Calculations on Ir(acac)3 adsorbed on Ir(111) precovered with 3.7 NH per nm² (1.61 nm² cell, acac: acetylacetonate) with rev-vdW-DF2 (remark: the layer has a lower arrangement that the search missed; the search may have missed a lower arrangement of the layer) yield a shortest C–Ir bond length between adsorbate and surface of 2.17 Å, a shortest O–Ir bond length between adsorbate and surface of 2.13 Å and a maximum C-O bond length within the adsorbate of 1.44 Å.
Calculations on a free-standing 2.08 nm thick (0001) film of Pt2Al3 (P-3m1) (20 atomic layers, both faces Al-terminated and cut 0.97 Å above the next Pt layer, 300 K, current along [11-20], by projection on atomic spheres) with r²SCAN yield a relative contribution of atomic layer 1 from the top (aluminum) to the ballistic conductance of 1.8 %, a relative contribution of atomic layer 2 from the top (platinum) to the ballistic conductance of 9.9 %, a relative contribution of atomic layer 3 from the top (aluminum) to the ballistic conductance of 1.7 %, a relative contribution of atomic layer 4 from the top (platinum) to the ballistic conductance of 9.4 %, a relative contribution of atomic layer 5 from the top (aluminum) to the ballistic conductance of 1.3 % and a relative contribution of atomic layer 6 from the top (aluminum) to the ballistic conductance of 1.5 %.